Calculated properties

Compound  Theory  Remark  Energy penalty for substitutional occupancy by P relative to its most stable state there [eV]  Energy of the P–vacancy pair on the Cu lattice sites above the P ground-state configuration there [eV]  Energy of the P interstitial/interstitialcy relative to the lowest-energy P configuration there [eV]
P migration in bulk fcc Cu  DFT-r2SCAN  this method missed its lab check  0.00  0.89  2.29